Calculated properties

YScInN3 (C2/m) by DFT-PBEsol -> conduction-band effective mass 0.40 m₀
Na4Br3Cl (Pm-3m) by revPBE -> conduction-band effective mass 0.35 m₀
SiO2 (Cc), at 6 GPa by PBE+D3(BJ) -> conduction-band effective mass 0.51 m₀ [expt.: SiO2 (amorphous): electron mass = 0.5 m_e (film, tunnelling effective mass, thermally grown thin oxide, Fowler-Nordheim tunnelling)]
HfWO5 (I4mm) by DFT-PBEsol -> conduction-band effective mass 0.43 m₀
beta-Sn3N4 by r2SCAN+rVV10 -> conduction-band effective mass 0.11 m₀
ordered PbHf0.5Ti0.5S3 (Pmm2) by DFT-PBEsol (remark: doubtful) -> conduction-band effective mass 0.65 m₀
ordered Ge0.5Si0.5O2 (I4_1md) by optB88-vdW -> conduction-band effective mass 0.33 m₀
LiMg6AlO8 (P4/mmm) by DFT-PBE -> conduction-band effective mass 0.37 m₀
ordered ZnSe0.5Te0.5 (Pm), -1.5% biaxial strain in the (001) plane by DFT-r2SCAN -> conduction-band effective mass 0.12 m₀
Cs2RbPb3I9 (P-3m1) by DFT (LDA) -> conduction-band effective mass 0.12 m₀
YGaAlN3 (P1) by DFT-PBEsol -> conduction-band effective mass 0.63 m₀
CsCaHfNbO6 (F-43m) by DFT (LDA) -> conduction-band effective mass 0.48 m₀